Simulation summary

C5N4 (R3c), at 2 GPa by HSE06+D3 (remark: doubtful) => directional harmonic mean hole mass ⟨1/mh*⟩⁻¹ 2.528 m₀
C5H5BO4 (P21/c), under biaxial strain of -1.2% in the (001) plane by rVV10 => directional harmonic mean hole mass ⟨1/mh*⟩⁻¹ 2.242 m₀, E_strain 0.356 meV atom⁻¹, mean in-plane stress σ∥ (positive = tensile) -0.506 GPa